First-principles data

Calculations on the copper silver vanadium telluride Cu2AgVTe4 (P-42m, tetragonal) with r2SCAN yield a density of 5.931 g/cm³, a mean distance to the nearest neighbour of 2.577 Å, a lattice constant a of 5.938 Å, a lattice constant c of 6.324 Å, a mean distance from Cu to its 4 nearest neighbours of 2.549 Å and a mean distance from Ag to its 4 nearest neighbours of 2.740 Å.
Calculations on In2Al2PBi3 (P3m1, trigonal) with r2SCAN yield a density of 6.115 g/cm³, a mean distance to the nearest neighbour of 2.660 Å, a lattice constant a of 4.475 Å, a lattice constant c of 14.74 Å and a mean distance from the Bi site to its 4 nearest neighbours of 2.800 Å.